First-principles data

compound  case  functional  remark  result
a-InGaZnO<sub>4</sub> cooled at a rate of 3 × 10¹² K/s  O atom (bonded to 1 Ga and 2 Zn; 3.80 Å from the defect) at interstitial H (charge -1; as a hydroxyl; nearest metals Ga at 2.6 Å, Ga at 2.6 Å, Zn at 3.1 Å, Zn at 3.1 Å and Zn at 3.2 Å)  r2SCAN  not checked against measurements; a learned potential made the glass; metals trap two of the electrons, and in HSE06 such forms are almost never as stable as charge +1; includes a lasting rearrangement of the glass; without the cell's charged background, about 0.2 eV higher per unit of positive charge; with the core hole its sign may differ  initial-state contribution to the O 1s binding energy shift from the average over O atoms in the defect-free film 0.09 eV; change in the atom's initial-state O 1s binding energy on introducing the defect -0.07 eV
amorphous SiO<sub>2</sub> with 4.1 OH per 100 Å² of surface  reaction Ru(tmm)(CO)3 → Ru(tmm)(CO)2* + CO (Ru(tmm)(CO)3 = tricarbonyl(trimethylenemethane)ruthenium) at a full inhibitor layer of CF3COOH (bound by CF3COOH + OH* → C2O2F3* + H2O; 3.4 per nm²), supercell area of 1.45 nm²  r2SCAN+rVV10  an unconfirmed saddle; one patch of a glass that a learned potential made; the slab has a lower form  reacting Ru···O separation at the transition state 3.29 Å; reacting Ru···C separation at the transition state 3.24 Å
H/Ru(0001) (1 ML, fcc hollow)  C atom (in C6H16N, which has no bond to the surface; bonded to 3 H and C; one of 3 alike) of reacted NEt3 (turned into C6H16N (with H from the slab, with no bond to the surface)), coverage 0.99 × 10¹⁴ cm⁻²  r2SCAN on r2SCAN+rVV10 geometries  other products may be lower  Bader charge on C in the ground state -0.01 e; spread of the C 1s initial-state shifts across like atoms (highest minus lowest) 0.08 eV
amorphous Si<sub>3</sub>N<sub>4</sub> with 4.3 NH<sub>2</sub> and 4.3 NH per 100 Å² of surface  reaction RuO4 → RuO4* (in which the surface's Si-N bond parts) at a full inhibitor layer of butanoic acid (bound by nPrCOOH + NH2* → C4H7O2* + NH3; 4.3 per nm²), less one molecule per cell,, 1.16 nm² surface unit cell, gas-phase pressure of 10 Pa  transition-state theory on r2SCAN+rVV10  not checked against measurements; from a constrained structure, not a true saddle; its edge-sharing tetrahedra may be unusually reactive; one patch of a glass that a learned potential made; other bonds change too; the slab has a lower form; with estimated vibrations  log10 of the attempt frequency for reaction from the adsorbed state in s⁻¹ at 250 °C 12.3; log10 of the first-order rate constant for reaction of the adsorbed species, in s⁻¹, at 250 °C -31.5